First-principles data

LAK ΔSCF on r2SCAN geometries gives an In atom (neighbours O at 2.06, 2.08, 2.10, 2.10 and 2.20 Å; nearest metal Ga at 3.15 Å) in amorphous InGaZnO4 (a-InGaZnO4) (defect-free, melt-quenched sample 5) (remark: not checked against measurements; a learned potential made the glass) an In 3d chemical shift in binding energy, referenced to the average of all In sites in the defect-free film of -0.14 eV.